First-principles data

1. Ag1 In4 Mg5 in P4/mmm: LDA computed bandgap energy 0.00 eV